Task: estimate the transition-state theory on rev-vdW-DF2//r²SCAN+rVV10 result for the reaction Si-H* + AlMe3 → Si-AlMe2* + CH4 (ligand exchange on a hydrogen-ended surface) on Si(111), with one H on each top Si atom (1.15 nm² cell) (remark: not checked against measurements).
Answer: log10(r/s⁻¹) per free site from the gas at 1 Torr and 100 °C -7.2, log10(r/s⁻¹) per free site from the gas at 1 Torr and 200 °C -5.7, log10(r/s⁻¹) per free site from the gas at 1 Torr and 300 °C -4.6, log10(r/s⁻¹) per free site from the gas at 1 Torr and 400 °C -3.9, log10(k/s⁻¹) from the adsorbed state at 100 °C -1.1 and log10(k/s⁻¹) from the adsorbed state at 200 °C 1.6

Task: estimate the transition-state theory on HSE06-D3(BJ)//r²SCAN+rVV10 with a CCSD(T) cluster correction result for the etch step (*O)2SiF2 + CF2(g) → (*O)SiF2-CF2-*O (CF2 inserting into the Si-O back bond) on α-quartz SiO2(0001) with 9.7 F per nm² (1.44 nm² cell) (remark: r2SCAN+rVV10 missed its lab check on barriers).
Answer: log10(r/s⁻¹) for barrier crossing per vacant site from the gas at 1 Torr and 25 °C -17.3, log10(r/s⁻¹) for barrier crossing per vacant site from the gas at 1 Torr and 250 °C -9.7, log10(r/s⁻¹) for barrier crossing per vacant site from the gas at 1 Torr and 600 °C -5.4, log10(k/s⁻¹) for barrier crossing from the adsorbed state at 25 °C -9.2 and log10(k/s⁻¹) for barrier crossing from the adsorbed state at 250 °C -0.8

Task: estimate the transition-state theory on HSE06-D3(BJ)//r²SCAN+rVV10 result for the etch step (*Ge)(*GeH)(*Si)SiH + H2O(g) → (*Ge)(*GeH)SiH(OH) + *SiH (H2O breaking the Si-Si back bond) on (2×1)-reconstructed Si0.5Ge0.5(100) surface with each dimer atom terminated by one hydrogen atom (scission of the 2.36 Å bond at the Si center initially coordinated by one H (1.49 Å), one Si (2.36 Å) and two Ge (2.40, 2.45 Å), 1.22 nm² cell) (remark: r2SCAN+rVV10 missed its lab check on barriers; one random arrangement of the alloy).
Answer: log10(r/s⁻¹) for barrier crossing per vacant site from the gas at 1 Torr and 25 °C -19.9, log10(r/s⁻¹) for barrier crossing per vacant site from the gas at 1 Torr and 250 °C -10.4, log10(r/s⁻¹) for barrier crossing per vacant site from the gas at 1 Torr and 600 °C -5.2, log10(k/s⁻¹) for barrier crossing from the adsorbed state at 25 °C -14.0 and log10(k/s⁻¹) for barrier crossing from the adsorbed state at 250 °C -3.3